| compound | space group | functional | remark | result |
|---|---|---|---|---|
| Fe₂BiO | No. 141 | DFT-r2SCAN | - | width of the hyperbolic range of photon energy 0.00 eV; chroma C* 4; lightness L* 80.4; redness a* 1; yellowness b* -4; least plasma energy over polarisations 1.50 eV |
| KAg₂SbS₄ | No. 121 | BSE on r2SCAN | - | linear dichroism of the S K edge 0.07 Mb; depth of the S K edge's first peak under the conduction band by the Bethe-Salpeter equation 1.0 eV |
| triclinic La₂W₂O₉ | - | DFT-r2SCAN | - | lattice thermal conductivity along a at 300 K by the Boltzmann equation in r2SCAN 1.98 W/(m K); lattice thermal conductivity along b at 300 K by the Boltzmann equation in r2SCAN 1.51 W/(m K); lattice thermal conductivity along c at 300 K by the Boltzmann equation in r2SCAN 1.80 W/(m K); free path beyond which half of the heat is carried at 300 K by the Boltzmann equation in r2SCAN 10.2 nm; mean lattice thermal conductivity with one isotope of each element at 300 K by the Boltzmann equation in r2SCAN 1.80 W/(m K); share of the heat-carrying phonons' scattering that is by four-phonon collisions at 300 K by the Boltzmann equation in r2SCAN 8.0 % |
| W₅N₆ | No. 193 | DFT-HSE06 | - | formation energy -0.4 eV/atom |
| Dy₂GeI₂ | No. 166 | HSE06+D3 | 4f levels left out | computed least direct gap 0.82 eV; computed band gap with spin-orbit coupling 0.26 eV |
| Zr₂Te₃ | No. 12 | DFT-r2SCAN | - | formation energy -1.0 eV/atom |
| delafossite copper gallium oxide | No. 166 | r2SCAN+rVV10 | - | shear modulus 66 GPa; Young's modulus 178 GPa |
| Y4Ti3SnO14 | R-3m | an independent-particle absorption spectrum (r2SCAN, shifted to HSE06's gap) | - | computed height of the onset of absorption above the band gap 0.02 eV; birefringence at 589 nm 0.050; refractive index at 589 nm 2.16 |
| antimony selenide | No. 62 | HSE06, with r2SCAN's spin-orbit correction | - | computed band gap in the photodiode 1.25 eV |
| Rb₂K₁₂Se₇ | No. 148 | DFT-HSE06 | - | computed least direct gap 2.95 eV; computed band gap with spin-orbit coupling 2.84 eV |
| CaAs | P-62m | DFT-r2SCAN | - | bulk modulus 50 GPa |
| Ga4V2O9 | C2/c | r2SCAN+U | the magnetic order is undecided | magnetic moment 0.3 μB/atom |